{"compound": "reaction cymene* → cyclo[C(C(CH3)2)CHCHC(CH3)CHCH]* + H* on Ru(10-11)", "system": "cymene: p-cymene", "method": "rev-vdW-DF2", "remark": "not checked against measurements", "ΔE_rxn (species adsorbed separately) [eV]": -0.56}
{"compound": "SiH3OH* dissociation into SiH3* and OH* on Mo(321)", "method": "optB88-vdW//rev-vdW-DF2", "remark": "not checked against measurements", "ΔE_rxn (species adsorbed separately) [eV]": -1.17}